Calculations on randomly placed Co atoms on Ni sites in nickel disilicide [Fm-3m] (defect-to-lattice-site ratio 2.9:100, corresponding to 9% of the nickel positions) with DFT-PBEsol yield a root-mean-square displacement of atoms from their ideal lattice positions of 0.01 Å and a maximum principal strain relative to the perfect crystal at equal volume, in any cell, ±2 percentage points of 0.2 %.